HfZrSc2Ga4Sb4 in I4mm; DFT-LDA; calculated band gap: 0.00 eV
In3Ga2P2Sb3 in C2, +1.6% biaxial strain in the (010) plane; HSE; calculated band gap: 0.70 eV